Formula  Space group  Method  Formation enthalpy [eV/atom]
tetragonal MgSe2Zn  I-42d  BEEF-vdW  -1.00